Computed values

Formula & Functional & Remark & Result \\
\hline
IrCl3* + SiI3* → IrCl2* + SiClI3* on the Si-terminated IrSi(011) surface (b < a < c) & rev-vdW-DF2 & a lower path, on which other bonds change too, may exist; the barrier may be far too high, as the path may not begin at the reactant's lowest pose; further bonds break past the saddle & r(Ir···Cl) of the scissile bond in the transition structure 2.95 Å; TS Cl···Si distance (bond formation) 2.49 Å; modulus of the imaginary harmonic frequency of the transition structure on a rigid slab 134 1/cm; net atomic Bader charges summed over the adsorbate in the transition state -1.35 e; ZPVE correction to the forward barrier height -0.01 eV \\
bimolecular surface reaction of IrCl(CO)$_{3}$ and AlH$_{2}$ adsorbates to Ir(CO)$_{3}$ and AlH$_{2}$Cl adsorbates on the (111) face of iridium & rev-vdW-DF2 & - & r(Ir···Cl) of the scissile bond in the transition structure 3.18 Å; TS Cl···Al distance (bond formation) 3.11 Å; modulus of the imaginary harmonic frequency of the transition structure on a rigid slab 76 1/cm; net atomic Bader charges summed over the adsorbate in the transition state 0.63 e; ZPVE correction to the forward barrier height 0.00 eV \\